{"compound": "PtTa11N12", "space_group": "R32", "method": "r2SCAN", "formation energy [eV per atom]": -1.13}
{"compound": "AsPO4", "space_group": "Pnma", "method": "the RPA on parting layers (on PBEsol's orbitals, with r²SCAN+D4's spacing and relaxation)", "exfoliation energy by the RPA [meV/Å²]": 48.7}
{"compound": "yttrium(III) nitride (YN)", "space_group": "F4̄3m", "system": "(110) surface", "method": "r2SCAN", "surface energy [J/m²]": 1.44}
{"compound": "Ag₄Ga₃Al(SO₄)₈", "space_group": "C2/m", "method": "r²SCANh", "computed band gap [eV]": 4.76}